crystal	space group	functional	E_surf [J/m^2]
Cd2In2Pd5 (110)	I4/mmm	DFT-r2SCAN	1.03